Cr segregated at the Σ5 (310)[001] symmetric tilt grain boundary in bcc Mo, one solute per 0.78 nm² of boundary area / DFT (r2SCAN) (remark: not checked against measurements) / energy change on moving the solute from a substitutional site in bulk Mo to its most stable site on either fracture surface -0.86 eV
interfacial Ge in the Mo(110)/Si₃N₄(0001) coincidence interface (beta polymorph of Si₃N₄), 1.05 nm² of interface per solute atom, surface cell ratio 15:2, relative rotation 19.5°, residual Si₃N₄ strain 3.6% / 1.5% / DFT (r2SCAN) (remark: not checked against measurements; an idealized interface, with no sites tried inside the Si3N4; the fracture surfaces are metastable; the parted face has a broken bond, near which the guest sits; includes a transfer of charge that parted faces wouldn't have) / free-surface segregation energy of a solute from a substitutional site in bulk Mo to the Si₃N₄ fracture surface (negative if bound) -1.34 eV